Simulation summary

DFT-r2SCAN predicts that Sc$_{2}$FeCu (Fm$\bar{3}$m, cubic) has an optical reflectivity R at 450 nm of 36 %, an optical reflectivity R at 550 nm of 60 %, an optical reflectivity R at 633 nm of 65 % and an optical reflectivity R at 650 nm of 65 %. DFT-r2SCAN predicts that NiGe$_{2}$ (C2/m, monoclinic) has an optical reflectivity R at 450 nm of 56 %, an optical reflectivity R at 550 nm of 59 %, an optical reflectivity R at 633 nm of 63 % and an optical reflectivity R at 650 nm of 63 %. DFT-r2SCAN predicts that Ta$_{5}$Cr$_{4}$Mn (P4/mmm, tetragonal) has an optical reflectivity R at 450 nm of 55 %, an optical reflectivity R at 550 nm of 53 %, an optical reflectivity R at 633 nm of 52 % and an optical reflectivity R at 650 nm of 52 %. DFT-r2SCAN predicts that Ti$_{2}$CoCu (Fm$\bar{3}$m, cubic) has an optical reflectivity R at 450 nm of 46 %, an optical reflectivity R at 550 nm of 44 %, an optical reflectivity R at 633 nm of 44 % and an optical reflectivity R at 650 nm of 43 %. DFT-r2SCAN predicts that NiAgSb$_{4}$ (P2$_{1}$/c, monoclinic) has an optical reflectivity R at 450 nm of 65 %, an optical reflectivity R at 550 nm of 68 %, an optical reflectivity R at 633 nm of 67 % and an optical reflectivity R at 650 nm of 67 %. DFT-r2SCAN gives La$_{3}$Mg$_{7}$Pt$_{4}$ (C2/m, monoclinic) an optical reflectivity R at 450 nm of 50 %, an optical reflectivity R at 550 nm of 59 %, an optical reflectivity R at 633 nm of 64 % and an optical reflectivity R at 650 nm of 65 %. DFT-r2SCAN gives TaNiPd$_{6}$ (I4/mmm, tetragonal) an optical reflectivity R at 450 nm of 60 %, an optical reflectivity R at 550 nm of 65 %, an optical reflectivity R at 633 nm of 68 % and an optical reflectivity R at 650 nm of 67 %. DFT-r2SCAN gives LaAu2Si (Cmcm) an optical reflectivity R at 450 nm of 55 %, an optical reflectivity R at 550 nm of 53 %, an optical reflectivity R at 633 nm of 52 % and an optical reflectivity R at 650 nm of 52 %.